Task: estimate the r2SCAN+rVV10 result for the etch step (*Si)SiH2(OH) + H2O(g) → *SiH + SiH2(OH)2(g) (H2O breaking the last Si-Si back bond) on Si(111), with one H on each top Si atom (1.15 nm² cell).
Answer: ZPE correction to Ea (adsorbed state → TS) -0.01 eV, zero-point energy correction to the TS energy with respect to the isolated reactants 0.07 eV, ZPE correction to the reactant adsorption energy 0.07 eV and zero-point energy correction to the reaction energy from separated reactants to separated products 0.00 eV

Task: estimate the r2SCAN+rVV10 result for the reaction O-H* + GaMe3 → O-GaMe2* + CH4 (first ligand exchange) on α-cristobalite SiO2(101) with 4.9 single silanols per nm² (1.63 nm² cell).
Answer: zero-point vibrational energy (ZPVE) correction to the barrier height, measured from the adsorbed state -0.12 eV, ZPE correction to the transition state energy, referenced to the separated reactants -0.06 eV, zero-point energy correction to the adsorption energy before reaction 0.06 eV and zero-point energy correction to the reaction energy from the separated reactants to the separated products 0.01 eV

Q: What does r2SCAN+rVV10 give for the reaction NH3(g) + CH3* → NH2* + CH4(g) (exchange with a surface group; the molecule's H atom bonds to the surface group's C atom, and the rest of the molecule stays on the surface) at a surface Ga atom on (0001)-oriented GaN with an otherwise H-terminated surface and one Si in place of the nearest top atom of the same kind that is not bound to the reacting site (three out of four top-layer atoms carry H, as does an Ga next to the site, 1.05 nm² simulation cell)?
A: The zero-point vibrational energy (ZPVE) correction to the barrier height, measured from the adsorbed state is -0.17 eV, the ZPE correction to the transition state energy, referenced to the separated reactants is -0.03 eV, the zero-point energy correction to the adsorption energy before reaction is 0.14 eV and the zero-point energy correction to the reaction energy from the separated reactants to the separated products is 0.04 eV.

Q: What does r2SCAN+rVV10 give for the etch step (*Ge)(*GeH)(*Si)SiH + HCl(g) → (*Ge)(*GeH)(*Si)SiCl + H2(g) (HCl replacing H) on Si0.5Ge0.5(100)-(2×1), with one H on each dimer atom (at a site where one Si atom starts bonded to H at 1.49, Si at 2.36, Ge at 2.40, Ge at 2.45 Å, 1.22 nm² cell) (remark: one random arrangement of the alloy)?
A: The ΔZPE of activation from the adsorbed state is -0.04 eV, the ZPE correction to the transition-state energy (vs. separated reactants) is -0.01 eV, the zero-point correction to the adsorption energy before reaction is 0.03 eV and the zero-point energy correction to the reaction energy, from separated reactants to separated products is -0.08 eV.

Task: estimate the r2SCAN+rVV10 result for the reaction N-SiH2(NEt2)* + H → N-SiH2* + HNEt2 (ligand's removal by a hydrogen atom; following N-H* + SiH2(NEt2)2 → N-SiH2(NEt2)* + HNEt2; the grafted Si is bonded to one NH of the surface) on β-Si3N4(0001) with 6.0 NH2 and 6.0 NH per nm² (1.50 nm² cell) (remark: the saddle covers only part of the step).
Answer: zero-point vibrational energy (ZPVE) correction to the barrier height, measured from the adsorbed state 0.09 eV and ZPE correction to the transition state energy, referenced to the separated reactants 0.10 eV

Task: estimate the r2SCAN+rVV10 result for the etch step *Ti + *OH + HBr(g) → *Ti-Br + H2O(g) (HBr turning OH into H2O, with its Br going to Ti; once the site has reacted with 1 HBr) on tetragonal SrTiO3(001) (clean, TiO2-terminated) (in-plane supercell area: 1.21 nm2) (remark: the reference surface relaxed to a lower form).
Answer: ΔZPE of activation from the adsorbed state 0.03 eV, ZPE correction to the transition-state energy (vs. separated reactants) 0.03 eV and zero-point energy correction to the reaction energy, from separated reactants to separated products 0.05 eV

Task: estimate the r2SCAN+rVV10 result for the etch step (*C)SiH3 + H(g) → *C• + SiH4(g) (H• breaking the last Si-C back bond, from the Si side; once the site has reacted with 2 H2) on hydrogen-terminated 4H-SiC(0001) with one Si-H bond per top-layer Si atom (lateral cell size: 0.98 nm²) (remark: on the hexagonally stacked one of this polytype's two terraces; other bonds change too).
Answer: ZPE correction to Ea (adsorbed state → TS) 0.02 eV and zero-point energy correction to the TS energy with respect to the isolated reactants 0.03 eV

Q: What does r2SCAN+rVV10 give for the etch step *TiF3 + *F → TiF4(g) (the Ti is an adatom, and takes F from the terrace) on Ti(0001) with a terrace F coverage of 0.8 nm⁻² (in-plane supercell area: 1.19 nm2) (remark: r2SCAN+rVV10's magnetism here may be an artefact)?
A: The ΔZPE‡ is -0.02 eV and the ZPE correction to ΔEr to the separated products is -0.01 eV.

Task: estimate the r2SCAN+rVV10 result for the reaction Ru(EtCp)2 → C14H17Ru* + H* (dissociative adsorption) on clean Ir(111) (1.02 nm² simulation cell) (remark: other bonds change too).
Answer: ΔZPE of the activation barrier, relative to the path's initial state -0.13 eV, ZPE correction to the transition state energy, referenced to the separated reactants -0.15 eV and change in zero-point energy from the separated reactants to the product -0.16 eV

Task: estimate the r2SCAN+rVV10 result for the reaction HfCl3* → HfCl2* + Cl* (further dissociation; following HfCl4 → HfCl3* + Cl*; the grafted Hf is bonded to two Ge of the surface) on bare Ge(100), with buckled dimers (p(2×2)) (1.28 nm² simulation cell).
Answer: zero-point energy difference between transition state and initial state -0.01 eV

Task: estimate the r2SCAN+rVV10 result for the reaction OH* + EtSH → SEt* + H2O (surface group's replacement) on hydroxyl-terminated α-Al2O3(0001), 15.3 bridging OH per nm² (1.37 nm² simulation cell).
Answer: zero-point vibrational energy (ZPVE) correction to the barrier height, measured from the adsorbed state 0.02 eV, ZPE correction to the transition state energy, referenced to the separated reactants 0.04 eV and zero-point energy correction to the adsorption energy before reaction 0.01 eV

Q: What does r2SCAN+rVV10 give for the reaction Ga(CH3)3(g) → Ga(CH3)2* + CH3* (dissociative adsorption; Ga(CH3)2 goes to the N atom and CH3 to the Ga atom) at two top atoms that surface each other across a trough (bare Ga and bare N) on clean GaN (10-10) facet (1.32 nm² simulation cell)?
A: The zero-point vibrational energy (ZPVE) correction to the barrier height, measured from the adsorbed state is -0.01 eV, the ZPE correction to the transition state energy, referenced to the separated reactants is 0.01 eV, the zero-point energy correction to the adsorption energy before reaction is 0.02 eV and the change in zero-point energy from the separated reactants to the product is 0.02 eV.